With r²SCAN, we obtain for SrPaMoO6 (P-31c) an ab-plane effective electron mass of 1.5 m0 and a c-axis electron effective mass of 8.7 m0.